PBEsol run on RbLiZnO2 (#156) finished: static refractive index n(0) averaged over directions = 1.972
PBEsol run on LuGa3SiGe3O14 (#12) finished: enthalpy of formation = -2.05 eV atom⁻¹